Calculated properties

At the r²SCAN level, WRe2C2 (P63/mmc) shows a computed E_g of 0.00 eV.
At the r²SCAN level, RbSnAs (P63mc) shows a computed direct band gap of 0.59 eV.